Computed values

We ran PBEsol on B20 cobalt monosilicide (space group P213, No. 198) (+1% uniaxial deformation along [111]) and found that its V/N is 11 A^3/atom.